Simulation summary

[RPBE] TiSi2 in Cmcm, No. 63, Si vacancy defect next to C at an interstitial site (Vac_Si–C_i), vacancy on the 4c Si site whose nearest neighbor is Si at 2.51 Å, in a hole beside the vacant site (remark: not checked against measurements): formation energy relative to that of C on Si's site, at the 4c Si site whose nearest neighbor is Si at 2.51 Å = -0.51 eV, formation energy relative to that of C's most stable site (extreme Ti-rich limit, where a native defect costs no energy) = 0.60 eV, formation energy relative to that of C's most stable site (extreme Si-rich limit, where a native defect costs no energy) = 1.37 eV, formation energy relative to that of C's most stable site (chemical potentials midway between their two extremes) = 0.60 eV